First-principles data

We ran LDA on Ga7AlP7Sb (space group #8) (remark: doubtful: it includes the strain energy of another functional's geometry) and found that its alloy formation enthalpy from the Cm parent compounds Ga8P7Sb and Al8P7Sb is 4.331 meV/atom.